Simulation summary

According to r²SCAN+rVV10, tetragonal (P42/nmc) ZrO₂:Al with Al at a cation-site fraction of 12.5% and compensating V_O at an O-site fraction of 3.12% (clamped to the polar phase's (111) plane at -2% biaxial strain, in its own lowest orientation, one quasi-random Zr28Al4O62 cell) (remark: the tetragonal cell is distorted, and is tetragonal only on average) has an average dynamical charge of Al, Born (transverse) of 3.17 e, an average dynamical charge of Zr, Born (transverse) of 5.28 e and an average dynamical charge of O, Born (transverse) of -2.59 e.